Simulation summary

A Zn atom (bonded to 4 O; 3.37 Å from the defect) at interstitial H (charge -1; as H on metal; nearest metals Ga at 1.6 Å, Zn at 2.0 Å, Ga at 3.1 Å, Zn at 3.1 Å and Zn at 3.2 Å) in amorphous Ga-Zn oxide (Ga:Zn = 5:1) was studied in LAK on r2SCAN geometries (remark: such values missed their lab check; a learned potential made the glass; usually not the lowest form at this charge; includes a lasting rearrangement of the glass), where its zinc-67 quadrupolar coupling C_Q equals 12.2 MHz.
the dissociation step [Hg(HSO4)(H2O)5]⁺ = [Hg(SO4)(H2O)5] + H⁺ (aqueous) (ligand, in any protonation state: sulfate) was studied in ωB97M-V/SMD//B3LYP-D4 with 12 explicit outer waters plus a DLPNO-CCSD(T) correction found without them (remark: the same calculation in ωB97M-V/SMD missed its lab check; the method's mean absolute error on like measurements is 1.9 log units), where its ionisation constant pKa at 25 °C equals -0.9.
a freestanding 2H-phase WSe2 monolayer with one Se atom replaced by F under 2% in-plane biaxial compression was studied in HSE06 (remark: such values missed their lab check), where its (+/0) donor level above the valence band equals 1.02 eV, its (+/0) donor level below the conduction band equals 1.13 eV, its ε(+1/0) vs. vacuum equals -4.38 eV, its (0/-) acceptor level above the valence band equals 1.87 eV, its (0/-) acceptor level below the conduction band equals 0.28 eV and its ε(0/-1) vs. vacuum equals -3.53 eV.
Within r2SCAN + T-matrix, the nickel interstitial in GaN (q = +2, spin state 2S = 2) (remark: not checked against measurements; the defect's scattering is probably a little low; a charged defect's resonance can depend on the cell's size; leaves out scattering by the defect's spin or reorientation) is found to have a lowest-lying phonon scattering resonance frequency, phase-shift derived, sharp or broad of 3.4 THz.
Within DD-r2SCAN, the rhodium interstitial in monoclinic HfO2 (P21/c) (most stable configuration of each charge state) (remark: the supercell may bias an open shell's anisotropy; not checked against measurements) is found to have a minimum principal component of the elastic dipole tensor, charge state +2, Fermi level at the valence band maximum (positive for expansion) of 2.4 eV, an intermediate principal double-force moment of the defect (elastic dipole, positive = expansive), charge +2, Fermi level at the top of the valence band of 12.8 eV and a largest eigenvalue of the defect force-dipole tensor at charge +2, with the Fermi level at the valence band edge (positive when the defect expands the lattice) of 18.2 eV.
A Ga atom (neighbours O at 1.80, 1.84, 1.84 and 1.94 Å; nearest metal Ga at 3.29 Å; 2.43 Å from the defect) at interstitial H (charge +1; as a hydroxyl; nearest metals Ga at 2.4 Å, In at 2.6 Å, In at 2.7 Å, In at 3.4 Å and In at 3.6 Å) in amorphous In-Ga oxide (In:Ga = 3:1) was studied in LAK ΔSCF on r2SCAN geometries (remark: not checked against measurements; a learned potential made the glass; without the cell's charged background, about 0.2 eV higher per unit of positive charge), where its Ga 2p core-level shift (CLS) from the mean Ga binding energy in the pristine film equals 0.71 eV.
Within harmonic transition-state theory on RPBE//rev-vdW-DF2, the decomposition of surface-bound CH3CH2I to surface-bound CH3CHI and H on Ir(111) with 2.9 coadsorbed PF3 per nm² (A = 1.03 nm²) (remark: an adsorbed state may be short-lived; further bonds break past the saddle) is found to have a log10 k_b (s⁻¹ per site, unit coverages) at 300 °C of 7.3.
Within HSE06 on r2SCAN geometries, an In atom (bonded to 5 O; 3.56 Å from the defect) at interstitial H (charge -1; as a hydroxyl; nearest metals Zn at 2.2 Å, In at 2.4 Å, Zn at 2.4 Å, Zn at 2.7 Å and Zn at 3.0 Å) in a-InGaZnO (In:Ga:Zn = 1:1:2) (remark: such values missed their lab check, which had only other elements; a learned potential made the glass; it may ionize in a larger cell; metals trap two of the electrons, and in HSE06 such forms are almost never as stable as charge +1) is found to have a QCC C_Q for In-115 of -180 MHz.
A Cl atom (in AlCl2; bonded to Al, and to Pt of the surface) of the adsorbed product of the step AlCl3 → AlCl2* + Cl* on clean Pt(111) surface (surface concentration Γ = 0.94 nm⁻²) was studied in r2SCAN ΔSCF on r2SCAN+rVV10 geometries (remark: its lab check passed, but had no case like this; the program warned about the relaxation's electronic state; the product may have lower forms), where its BE(Cl 2p3/2) relative to the Fermi edge with single-line experimental calibration equals 198.08 eV.
Within r2SCAN, a Ga atom (bonded to 4 O at 1.83 to 1.87 Å) in a-InGaZnO (In:Ga:Zn = 2:1:2) (quenched structure 7, no defects) (remark: such values missed their lab check; a learned potential made the glass) is found to have a ⁷¹Ga quadrupolar coupling constant C_Q of -10.2 MHz and an asymmetry parameter η of the electric field gradient tensor of 0.75.
wurtzite-type Zn0.67Mg0.33O substituted with lithium on 4.17% of the cation sites and compensating oxygen vacancies on 2.08% of the oxygen sites (unstressed, one Zn30Mg16Li2O47 SQS, +P to −P along the lowest unconstrained path located, 48 f.u. switched) was studied in PBEsol (remark: not checked against measurements; its saddle is one of uniform reversal), where its polarization switching barrier equals 45.2 meV per formula unit.
A freestanding [110]-oriented nanowire, 0.47 nm in diameter, of Al3Ti (I4/mmm) (D0₂₂ structure, 6 atoms per repeat, Al4Ti2, 300 K, current along the wire axis) was studied in PBEsol on rescaled r2SCAN geometries (remark: not checked against measurements; partly reconstructed from the ideal cut; gapped, so only thermal carriers conduct and the value is very unsure; another spin state competes), where its ballistic Landauer conductance equals 0.263 G₀, its area-normalized ballistic conductance equals 0.118 ×10¹⁵ S/m², its (G_bal/A)/(G_bal/A)_bulk equals 0.241, its relative conductivity σ/σ_bulk (constant-τ approximation, same τ for both) equals 0.0594 and its majority-spin ballistic conductance fraction G_maj/(G_maj + G_min) equals 38 %.